At the r²SCAN on HSE06 geometries level, vanadium (V, which isn't a vacancy) on Ge's site in diamond-cubic Ge [Fd-3m] (at the measured lattice, charge -1, spin 1, about Td symmetry, nucleus: V with 4 Ge at 2.46 to 2.47 Å, part of the defect and with the most spin) (remark: not checked against measurements) shows a vanadium-51 quadrupolar coupling CQ of 0.00 MHz.